Simulation summary

Task: estimate the r²SCAN+rVV10 result for the B2 BaSe(111) surface (terminated by half a plane of Se, with Ba beneath).
Answer: computed E_gap at the surface 1.60 eV

Q: What does r²SCAN+U give for the orthorhombic AlMoO4(010) surface [Cmmm] (O-terminated, with AlMoO2 beneath)?
A: The computed E_gap at the surface is 0.97 eV.

Task: estimate the DFT-r2SCAN result for the (010) surface of LiSr2Fe2N3 [C2/c] (ending in 2 Sr over N).
Answer: computed E_gap at the surface 0.29 eV

Task: estimate the r²SCAN+rVV10 result for the (10-1) surface of Na3HoCl6 [P21/c] (ending in Cl over Cl and Cl) (remark: 4f levels left out).
Answer: computed E_gap at the surface 4.99 eV

Task: estimate the DFT-r2SCAN result for the tetragonal BaNd2PtO5(100) surface [P4/mbm] (Nd-terminated, with 2 O beneath) (remark: The ionisation energy lies outside the usual range, so it may be wrong; 4f levels left out).
Answer: computed E_gap at the surface 0.59 eV

Task: estimate the DFT-r2SCAN result for the monoclinic Gd5Ru2O12(11-2) surface [C2/m] (O-terminated, with RuO4 beneath).
Answer: computed E_gap at the surface 0.79 eV

Task: estimate the DFT-r2SCAN result for the layered LiRhO2(0001) surface [R-3m] (terminated by half a plane of Li, with O beneath).
Answer: computed E_gap at the surface 1.85 eV

Q: What does DFT-r2SCAN give for the (001) surface of Cs2(UO2)2(SO4)3 [P-421m] (ending in half a plane of Cs over Cs)?
A: The computed E_gap at the surface is 2.49 eV.

Task: estimate the DFT-r2SCAN result for the trigonal BiNiTeO6(0001) surface [P-31c] (terminated by half a plane of Bi, with 3 O beneath).
Answer: computed E_gap at the surface 0.62 eV

Q: What does r²SCAN+rVV10 give for the orthorhombic OsBr4(011) surface [Pbca] (Br-terminated, with Br, OsBr3 and OsBr3 beneath)?
A: The computed E_gap at the surface is 0.18 eV.

Task: estimate the r²SCAN+rVV10 result for the orthorhombic Ba5Sb4(201) surface [Cmce] (terminated by half a plane of Ba, with Ba and 2 Sb beneath).
Answer: computed E_gap at the surface 0.00 eV

Q: What does DFT-r2SCAN give for the cubic perovskite RbCdF3(210) surface (terminated by half a plane of RbF, with CdF2 beneath)?
A: The computed E_gap at the surface is 3.62 eV.

Task: estimate the DFT-r2SCAN result for the β-Lu2Si2O7(110) surface (terminated by 2 O, with Lu beneath).
Answer: computed E_gap at the surface 4.68 eV

Task: estimate the DFT-r2SCAN result for the orthorhombic ZnSO4(112) surface [Cmcm] (O-terminated, with O beneath).
Answer: computed E_gap at the surface 4.25 eV

Task: estimate the r²SCAN+rVV10 result for the (100) surface of TiSe3 [P21/m] (ending in Se over Se and Ti).
Answer: computed E_gap at the surface 0.18 eV

Task: estimate the DFT-r2SCAN result for the tetragonal Ce2O2Te(101) surface [I4/mmm] (terminated by half a plane of Te, with O beneath).
Answer: computed E_gap at the surface 0.28 eV

Task: estimate the r²SCAN+U result for the (11-2) surface of Fe2TiO5 [C2/c] (ending in O over O).
Answer: computed E_gap at the surface 2.04 eV

Task: estimate the DFT-r2SCAN result for the monoclinic BaSn2O3(110) surface [C2/c] (O-terminated, with 2 Sn, O and Ba2O2 beneath).
Answer: computed E_gap at the surface 1.21 eV

Task: estimate the DFT-r2SCAN result for the trigonal Li2ZrF6(0001) surface [P-31m] (terminated by half a plane of Li, with 3 F beneath).
Answer: computed E_gap at the surface 7.50 eV

Q: What does DFT-r2SCAN give for the monoclinic Sr4Ga(CN2)N3(001) surface [P21/c] (terminated by 2 Sr, with N beneath)?
A: The computed E_gap at the surface is 0.27 eV.

Task: estimate the r²SCAN+rVV10 result for the tetragonal Ba3TiS5(110) surface [I4/mcm] (terminated by half a plane of Ba2S2, with Ba beneath).
Answer: computed E_gap at the surface 1.65 eV

Task: estimate the DFT-r2SCAN result for the tetragonal MgCdS2(001) surface [P-4m2] (terminated by half a plane of Cd, with S beneath).
Answer: computed E_gap at the surface 2.63 eV

Q: What does DFT-r2SCAN give for the (100) surface of CaAlSiN3 [P21] (ending in AlN over Ca)?
A: The computed E_gap at the surface is 2.89 eV.

Task: estimate the DFT-r2SCAN result for the tetragonal Li2SnF6(001) surface [P42/mnm] (LiF2-terminated, with SnF2 beneath).
Answer: computed E_gap at the surface 6.22 eV

Task: estimate the DFT-r2SCAN result for the monoclinic Ca2Ta2O7(021) surface [C2/m] (O-terminated, with O beneath).
Answer: computed E_gap at the surface 4.31 eV

Task: estimate the DFT-r2SCAN result for the orthorhombic CsCu5Se3(001) surface [Pmma] (Cs-terminated, with 2 Se beneath) (remark: The ionisation energy lies outside the usual range, so it may be wrong).
Answer: computed E_gap at the surface 0.37 eV

Q: What does r²SCAN+rVV10 give for the triclinic UTe4Br5(001) surface [P-1] (Br-terminated, with Te beneath)?
A: The computed E_gap at the surface is 0.94 eV.

Q: What does r²SCAN+rVV10 give for the (001) surface of Ba3ScBi3 [P21/c] (ending in Ba over Bi)?
A: The computed E_gap at the surface is 1.20 eV.

Task: estimate the DFT-r2SCAN result for the orthorhombic BaTa2O6(201) surface [Pmma] (terminated by half a plane of O, with TaO beneath).
Answer: computed E_gap at the surface 2.88 eV

Task: estimate the DFT-r2SCAN result for the (010) surface of Gd2IrO6 [P212121] (ending in Gd over O).
Answer: computed E_gap at the surface 0.56 eV

Task: estimate the DFT-r2SCAN result for the tetragonal CdSiN2(110) surface [I-42d] (N-terminated, with CdSi beneath).
Answer: computed E_gap at the surface 1.88 eV

Q: What does DFT-r2SCAN give for the monoclinic Rb2GeB4O9(100) surface [P21] (terminated by O (out of BO), with B, O, O, BO, O, 2 O, BO, B (out of BO) and Rb3Ge2O2 beneath)?
A: The computed E_gap at the surface is 3.31 eV.